(101)-oriented alpha-cristobalite SiO2 with a silanol number of 4.9 OH/nm2 (all single silanols), reaction O-SiH3* + tBuOH → O-SiH2(OtBu)* + H2 (co-reactant's ligand exchange; following O-H* + SiH3(NiPr2) → O-SiH3* + HNiPr2; the grafted Si is bonded to one O of the surface), simulation box cross-sectional area: 1.63 nm2
functional: r2SCAN+rVV10
remark: this method missed its lab check on barriers; a higher saddle may lie on the way
activation barrier (from the adsorbed state): 1.53 eV
transition-state energy (relative to the separated reactants): 0.55 eV
reverse barrier (from the adsorbed products): 2.00 eV